First-principles data

formula & symmetry & system & functional & result \\
\hline
Co2AgAl & P3m1 & +1% uniaxial strain along [1-100] & AM05 & D(E) averaged from about 0.2 eV below to about 0.2 eV above E$_{F}$ 0.828 states/eV per atom; avg. Fermi velocity v$_{F}$ 2.886 10⁵ m/s; spin polarization around the Fermi energy -50.46 %; largest atomic spin magnetic moment 1.814 μ_B \\
SrCuSb & P$\bar{6}$m2, hexagonal & fixed SrPtSb cell & TM & D(E) averaged from about 0.2 eV below to about 0.2 eV above E$_{F}$ 0.241 states/eV per atom; avg. Fermi velocity v$_{F}$ 3.613 10⁵ m/s \\
MoPt2-type VPt2 & Immm & -2.25% biaxial strain in the (010) plane & PBEsol & D(E) averaged from about 0.2 eV below to about 0.2 eV above E$_{F}$ 0.634 states/eV per atom; avg. Fermi velocity v$_{F}$ 5.103 10⁵ m/s; energy difference ΔE with respect to the unstrained lattice 17.38 meV per atom; avg. in-plane stress (+ = tension) -9.084 GPa \\
Ti$_{4}$MoCo$_{3}$ & P4/mmm, tetragonal & - & HSE12 & D(E) averaged from about 0.2 eV below to about 0.2 eV above E$_{F}$ 0.552 states/eV per atom \\
antiperovskite La3InO & Pm-3m & - & HSE06 & D(E) averaged from about 0.2 eV below to about 0.2 eV above E$_{F}$ 0.345 states/eV per atom \\
RbVBr$_{6}$ & C2/m, monoclinic & fixed RbVCl$_{6}$ cell & LDA & D(E) averaged from about 0.2 eV below to about 0.2 eV above E$_{F}$ 0.312 states/eV per atom \\
MgY$_{2}$Cu & P4/mmm, tetragonal & - & r2SCAN & D(E) averaged from about 0.2 eV below to about 0.2 eV above E$_{F}$ 0.720 states/eV per atom; avg. Fermi velocity v$_{F}$ 3.932 10⁵ m/s; isotropically averaged Drude plasma energy 3.925 eV; free-carrier plasma energy in the ab plane 3.928 eV; c-axis unscreened plasma energy 3.921 eV; directionally averaged resistivity–mean free path product 15.70 10⁻¹⁶ Ω m² \\
Mg$_{2}$LaPt$_{2}$ & I4/mmm, tetragonal & - & HSE03 & D(E) averaged from about 0.2 eV below to about 0.2 eV above E$_{F}$ 0.396 states/eV per atom \\
HfIr2Si2 & I4/mmm & - & r2SCAN+rVV10 & D(E) averaged from about 0.2 eV below to about 0.2 eV above E$_{F}$ 0.294 states/eV per atom \\
Ti$_{2}$CSi & P6$_{3}$/mmc, hexagonal & (0001)-plane biaxial strain: +1.5%, cell clamped out of plane & mBEEF & D(E) averaged from about 0.2 eV below to about 0.2 eV above E$_{F}$ 0.387 states/eV per atom; energy difference ΔE with respect to the unstrained lattice 6.541 meV per atom; avg. in-plane stress (+ = tension) 5.709 GPa \\
ZrAuZn$_{4}$ & P6/mmm, hexagonal & -0.8% biaxial strain parallel to (11$\bar{2}$0) & PBEsol & D(E) averaged from about 0.2 eV below to about 0.2 eV above E$_{F}$ 0.393 states/eV per atom; energy difference ΔE with respect to the unstrained lattice 1.433 meV per atom; avg. in-plane stress (+ = tension) -1.915 GPa \\
BaCaHg2Al2 & P-3m1 & - & BEEF-vdW & D(E) averaged from about 0.2 eV below to about 0.2 eV above E$_{F}$ 0.442 states/eV per atom; polycrystalline shear modulus in the Voigt-Reuss-Hill approximation 27.14 GPa; polycrystalline Young's modulus (Hill) 65.68 GPa; elastic constant C$_{11}$ 91.45 GPa; elastic constant C$_{12}$ 20.27 GPa; elastic constant C$_{13}$ 17.12 GPa \\
ZrPt2Ni & P4/mmm & - & HSE06 & D(E) averaged from about 0.2 eV below to about 0.2 eV above E$_{F}$ 0.182 states/eV per atom; avg. Fermi velocity v$_{F}$ 3.494 10⁵ m/s; polycrystalline shear modulus in the Voigt-Reuss-Hill approximation 110.4 GPa; polycrystalline Young's modulus (Hill) 284.4 GPa; elastic constant C$_{11}$ 346.6 GPa; elastic constant C$_{12}$ 162.2 GPa \\
CuAg2Al & I4/mmm & on the lattice of CuAg2In & optB88-vdW & D(E) averaged from about 0.2 eV below to about 0.2 eV above E$_{F}$ 0.332 states/eV per atom; avg. Fermi velocity v$_{F}$ 10.63 10⁵ m/s \\
D022 VNi$_{3}$ & - & - & PBEsol & D(E) averaged from about 0.2 eV below to about 0.2 eV above E$_{F}$ 0.662 states/eV per atom; avg. Fermi velocity v$_{F}$ 2.736 10⁵ m/s \\
YCd$_{2}$ & P6/mmm, hexagonal & - & r2SCAN-L & D(E) averaged from about 0.2 eV below to about 0.2 eV above E$_{F}$ 0.708 states/eV per atom; avg. Fermi velocity v$_{F}$ 5.320 10⁵ m/s \\